crystal	symmetry	method	result
inverse perovskite LiSrH3	Pm-3m	PBE	Hill-averaged shear modulus G_H 46.96 GPa; VRH-averaged elastic modulus E 102.8 GPa; c11 108.3 GPa; c12 9.29 GPa; c44 45.34 GPa
Pd3In	Pm-3m	PET-OMAD-S (machine-learned potential)	Hill-averaged shear modulus G_H 42.72 GPa; VRH-averaged elastic modulus E 117.5 GPa; energy per atom referenced to form 1 in space group I4/mmm 11.07 meV per atom; ν_H 0.375; v_L (polycrystal) 4.306 km s⁻¹; aggregate shear-wave velocity V_S 1.925 km s⁻¹
ordered Ga0.25Al0.75Sb	Amm2	PET-OMat-S (machine-learned potential)	Hill-averaged shear modulus G_H 28.64 GPa; VRH-averaged elastic modulus E 71.81 GPa; ν_H 0.254; theoretical Vickers hardness (H_v, empirical model) 4.325 GPa; v_L (polycrystal) 4.448 km s⁻¹; aggregate shear-wave velocity V_S 2.556 km s⁻¹
Hg2Zn3S4Se	R3m	Stillinger-Weber (force field)	Hill-averaged shear modulus G_H 26.80 GPa; VRH-averaged elastic modulus E 72.32 GPa; c11 116.2 GPa; c12 61.38 GPa; c13 59.52 GPa; c33 126.0 GPa